Q: What does r²SCAN give for a neutral missing Ag atom (v_Ag) in AgLa₂Mg₁₆ [R3m] (under silver-rich conditions)?
A: The formation energy of the unrelaxed defect is 1.45 eV and the net magnetic moment change Δμ is 0.0 μB.

Task: estimate the r²SCAN result for the (101) face of In₃Zr [I4/mmm] (top layer half a layer of In, then In, In and Zr).
Answer: outward displacement of the outermost In atoms relative to the slab centre 0.18 Å

Task: estimate the r²SCAN result for the (001) face of B₄BaO₁₂Sb₂ [C2/c] (top layer half a layer of Sb, then O, from the bulk band edges).
Answer: CBM depth below vacuum 2.87 eV

Task: estimate the r²SCAN+U result for a random alloy of CaNi0.5Fe0.5Si2O6 [C2/c].
Answer: ΔE_mix 1.1 meV/atom, regular solution parameter Ω 0.045 eV per shared site, density 3.73 g/cm^3 and V/V_Vegard − 1 0.0 %